PBE run on C14 ZrMn2, spin-restricted (remark: doubtful: it includes the strain energy of another functional's geometry) finished: E − EFM (FM-initialized reference) = 9.91 meV per Mn atom